Computed values

bare GaAs(110), surface As atom (bonded to 3 Ga, and to Zn of the adsorbate; 0.2 Å below the adsorbate-free surface's top heavy atom) beside reacted ZnEt2 (split into C2H5Zn (on As) and C2H5 (on Ga)), coverage 0.74 per nm²; r2SCAN on r2SCAN+rVV10 geometries (remark: other products may be lower); ground-state Bader charge of As: -0.75 e; q_Bader(As) with the core hole (hole charge included): -0.78 e
(101) surface of α-cristobalite SiO2 with 4.9 F/nm², ligand transfer F* + BBr3 → Br* + BFBr2, which hands Br to a top Si atom (originally bonded to 3 O and 1 F), 1.63 nm² supercell; RPBE//r2SCAN+rVV10 (remark: not checked against measurements); binding energy of the reactant on the surface before reaction (negative if bound): 0.27 eV; overall reaction energy, separated reactants to separated products: -0.01 eV; final-state energy before desorption, relative to the separated reactants: 0.20 eV; desorption energy of the gaseous reaction product: -0.21 eV
the gas-phase ion-pair formation e⁻ + AlMe(SiH3) → Al(SiH3)⁺ + CH3⁻ + e⁻; ωB97M-V//ωB97X-D3(BJ) (remark: not checked against measurements); thermodynamic threshold energy at 0 K: 9.26 eV
reaction Hf(N(CH3)2)2(NH)* → Hf(N(CH3)2)(NH)* + N(CH3)2* on Hf/N-terminated HfN(100); RPBE//rev-vdW-DF2 (remark: the program warned about an electronic state); activation energy from the adsorbed reactant: 1.46 eV
aqueous-phase peracetic acid oxidation of the Si-Ge bond in a SiH2(OH)-Ge(GeH3)3 cluster representing SiGe, extra explicit H2O: 3, etchant: 1 mol/L, reaction type: multistep oxidation; ωB97M-V/C-PCM//B3LYP-D4 (remark: this method missed its lab check; in ωB97M-V/SMD it lies below a neighboring minimum, so is no barrier from that side); Gibbs energy of activation for TS1 measured from the separated reactants (Si-O formation and H transfer, 25 °C): 82.6 kJ mol⁻¹; G(TS2, 2 H transfers) − G(separated reactants) at 25 °C: 81.0 kJ mol⁻¹
glassy HfF4, ligand transfer F* + Hacac → acac* + HF, which hands acac to a top Hf atom (originally bonded to 6 F), 1.39 nm² supercell; r2SCAN+rVV10 (remark: this method missed its lab check on barriers; a higher saddle may lie on the way; one site of one small amorphous model); barrier height measured from the adsorbed state: 0.76 eV; TS energy relative to separated reactants: -1.06 eV; E_TS − E_products(ads): 0.17 eV; E_a,overall (largest rise from any state to a later one, incl. desorption): 1.01 eV
Ru(0001)-p(2×2)-O (θ = 1/4, hcp sites), surface O atom (bonded to Ru, and to Si of the adsorbate; 0.9 Å above the adsorbate-free surface's top heavy atom) beside reacted SiH3 (split into SiH2 (on O and Ru) and H (on Ru)), 0.99 nm⁻² coverage; r2SCAN+rVV10 (remark: other products may be lower); interatomic distance between bonded O and Ru atoms: 2.05 Å; d(O–Si_ads): 1.62 Å
EtOH adsorbed on bare RuO2(110), adsorbed as the whole molecule, 0.85 per square nanometre; vdW-DF2 (remark: the same calculation in r2SCAN+rVV10 missed its lab check); E_slab+ads − E_slab − E_ads,free: -1.45 eV
Mn + Pt system (two neutral atoms in free space), lowest state found, referenced to the free atoms; scalar-relativistic r2SCAN (remark: not checked against measurements); E_int at R = 0.3 Å: 10698.3 eV; E_int at R = 0.35 Å: 7097.7 eV; E_int at R = 0.4 Å: 4813.2 eV; E_int at R = 0.45 Å: 3370.2 eV; E_int at R = 0.5 Å: 2426.9 eV; E_int at R = 0.6 Å: 1318.4 eV
InGaZnO4 in a low-density amorphous state at 5.53 g/cm³, Zn atom (bonded to 4 O at 1.93 to 2.00 Å), melt-quench model no. 5, without defects; LAK on r2SCAN geometries (remark: such values missed their lab check; a learned potential made the glass); ⁶⁷Zn quadrupole coupling constant (C_Q): 21.0 MHz
gallium(III) antimonide, N-for-Sb substitution (N(Sb)); HSE (remark: a lower state may be missing); highest stable charge state: 0.00 e
gas-phase DEA reaction TaCl2(OH) + e⁻ → TaCl(OH) + Cl⁻; PBE0-D3(BJ)//ωB97X-D3(BJ) (remark: not checked against measurements; a ground state's spin is unsure); thermodynamic threshold energy at 0 K: 1.30 eV
titanium(III) nitride (space group Fm-3m, cubic), Mo diffusion by exchange with a vacancy, at a Ti lattice site with a paired Ti vacancy, rich limits bounded by the pure elements or by spontaneously forming vacancies, no competing compounds included; PBEsol on r2SCAN geometries (remark: the same calculation in r2SCAN missed its lab check; diffusion in real samples may be far faster); activation energy of diffusion with equilibrium vacancies, Ti-rich: 6.83 eV; activation energy of diffusion with equilibrium vacancies, N-rich: 4.30 eV
an O vacancy near the interface of amorphous HfO2 on amorphous InGaZnO4, 0.1 Å into the amorphous InGaZnO4 from interface 2, total charge +2, reaction: H in the O vacancy + H on a nearby anion → the vacancy + H2; r²SCAN (remark: one path at one site in one model; the reactants have a lower arrangement; only H's modes are counted; not checked against measurements); zero-point energy correction to the forward activation energy, with hydrogen: -0.078 eV; forward-barrier shift from zero-point motion with deuterium: -0.055 eV; zero-point energy correction to the reverse barrier for hydrogen: -0.039 eV; ZPVE correction to the reverse reaction barrier with D: -0.028 eV; zero-point energy of the products minus that of the reactants, with hydrogen: -0.039 eV; zero-point energy correction to the reaction energy, with deuterium: -0.027 eV
O-site N dopant in amorphous InGaZnO (In/Ga/Zn = 2/1/3), mean across 4 sites, defect anion's nearest neighbours 2 In and 2 Zn, Fermi level at E_c, referred to ½N2 and ½O2; HSE (remark: a learned potential made the glass; not checked against measurements, and a related check on crystals missed); defect formation energy E^f[X^q] for q = -1: 4.04 eV
interstitially dissolved C in the subsurface region of CoAl(110) terminated by Al and Co, 1.5 C atoms/nm², lowest-energy site within 2.15 Å below the surface; rev-vdW-DF2; maximum displacement of the host atoms: 0.87 Å; host strain energy E_strain: 1.24 eV
scandium trialuminide (space group Pm-3m, cubic), free-standing 2.36 nm thick (111) film, [1-21] transport, 10 ML slab, 300 K; r²SCAN (remark: not checked against measurements); ballistic Landauer conductance per width: 11.9 G₀/nm; conductance per unit cross-section in the ballistic limit: 0.390 ×10¹⁵ S/m²; (G_bal/A)/(G_bal/A)_bulk: 0.694; conductivity relative to bulk at the same constant relaxation time: 0.427
cleavage of the Ga–P bond by aqueous OH⁻ in the Ga(OH)2(H2O)-PH2 cluster model of GaP, 1 further explicit water, etchant at 1 mol/L, an alternative to the lowest path found, hydrolysis; r2SCAN-D4/SMD//B3LYP-D4 (remark: this method missed its lab check; the metal has fewer neighbors than in many solids, so may react far more easily than its film; the metal may hold too few waters; with so few waters the separated reactants lie too high, so the etchant seems too reactive; ωB97M-V's barriers on metals are below measured ones); free energy of activation ΔG_act (25 °C, max. rise from reactants or any prior minimum): 102.3 kJ mol⁻¹
zinc-blende Si0.5Ge0.5, interstitial Ta (Ta(i)) diffusion, an ordered alloy, path: the lowest for long-range travel, charge 0; r²SCAN (remark: a change of spin could lower the barrier; not checked against measurements); diffusion energy barrier: 2.16 eV; activation volume for migration (positive when the barrier increases with pressure): 15.3 Å^3; dE_m/dε for in-plane biaxial strain, (001) plane (ε > 0 in tension): -105 meV/%; lowest (signed) strain coefficient of the migration energy among orientations, under uniaxial tension along [110]: -56 meV/%; largest (most positive) strain coefficient of the migration energy among orientations, under uniaxial tension along [110]: -45 meV/%
β-Ga2O3 (C2/m) with Sb on 4.17% of the Ga sites (1.6×10²¹ cm⁻³), periodic array of neutral dopants, site beside 6 O, at the undoped r2SCAN lattice, site symmetry m, no spin-orbit coupling; LAK on r2SCAN geometries (remark: not checked against measurements; another form is close in energy, and other methods may prefer it; the conduction band edge is ill-defined); conduction band edge shift ΔE_c on doping (lowest split level): -1.135 eV; unfolding weight of the lowest-energy CBM sublevel: 45 %; change in energy on doping of the second-lowest level arising from the conduction band edge splitting: 0.605 eV; spectral weight of the second-lowest level formed by splitting of the conduction band edge E_c: 54 %
amorphous Al2O3 with 7.2 OH per nm², surface Al atom (bonded to 4 O; 3.0 Å below the surface's top heavy atom; one of 4 alike); PBEsol ΔSCF on r2SCAN+rVV10 geometries (remark: one small patch, and a learned potential made the glass; the surface is metastable, as it has a lower form; its calibration, in a metal, may not carry over); Al 2p3/2 CEBE (vs. vacuum, calibrated to one measured line): 79.10 eV
a free-standing (110) film of 8 cation layers cut from polar orthorhombic (Pca21) HfO2, polar axis c, with 1 × (O added as a peroxide) on each face per 36 Å² cell; HSE06 on r2SCAN+rVV10 geometries (remark: not checked against measurements); specific surface energy (mean of both faces, relative to the crystal and free O2 at 0 K): 1.72 J m⁻²; relative energy ΔE taking the bulk m-phase (P21/c) and isolated O2 at 0 K as zero: 562.6 meV per cation; relative energy of the parent bulk polymorph, referenced to bulk monoclinic P21/c: 72.4 meV per cation; adsorption energy per O atom as peroxide, relative to the bare film and O2 (negative if favorable): 0.130 eV; unsigned vacuum potential jump ΔV_vac between opposite faces: 1.95 eV; ionisation energy change ΔIE from the bare film (bulk band-edge reference, two-face average): 1.49 eV
O-vacancy defect near the interface of an amorphous HfO2 film on amorphous In3GaZn2O8, site with 3 In and 1 Zn neighbors in amorphous In3GaZn2O8, 2.8 Å away from interface 2; TASK (remark: one site in one model; a metastable level in HSE06; the glass itself may hold the carrier; a lower structure may be missing; the same calculation in HSE06 missed its lab check); (+2/+1) charge transition level above the VBM of amorphous In3GaZn2O8: 1.53 eV
3R-MoS2 (space group R3m), interstitial Cr; HSE (remark: a lower state may be missing; a less sure level; this method missed its lab check on levels); ZPL energy for electron capture by the +2 charge state: 1.00 eV; relaxation energy for electron capture in charge state +2: 0.05 eV; luminescence peak if a centre of charge +2 captures an electron radiatively: 0.95 eV; spectral width of the emission at room temperature (e⁻ capture, initial q = +2): 0.12 eV